Simulation summary

| Compound | Space group | Theory | Mean Bader charge (Ti) [e] | Mean Bader charge (Ir) [e] | Mean Bader charge (Pt) [e] |
|---|---|---|---|---|---|
| Ti₅IrPt₄ | P4/mmm | r2SCAN meta-GGA | 1.43 | -1.56 | -1.40 |